Simulation summary

With mBEEF, we obtain for the (010) surface of TiMoAl2 (Imm2) (6.3 Å film) (remark: doubtful: the average over energy may be far from the value at the Fermi level itself, and can even change the other way) a near-Fermi-level density of states (DOS, window half-width ≈ 0.2 eV) of 0.706 states/eV per atom.
Calculations on Sc3Zr2N4 (R-3m) with hybrid DFT (HSE06) yield a near-Fermi-level density of states (DOS, window half-width ≈ 0.2 eV) of 0.252 states/eV per atom.